Crystal, Symmetry, Case, Functional, Minimum principal value of the onsite force-constant tensor Φii of the palladium atom [eV/Å²], Pd self-force constant in the principal direction of intermediate stiffness [eV/Å²], on-site spring constant k_max of palladium in the direction of greatest stiffness [eV/Å²]
bixbyite In2O3, Ia-3, "palladium incorporated on the indium sublattice (Pd_In), indium site of S6 point symmetry, defect with charge +1 e", HSE06 hybrid DFT, 31.6, 37.6, 37.6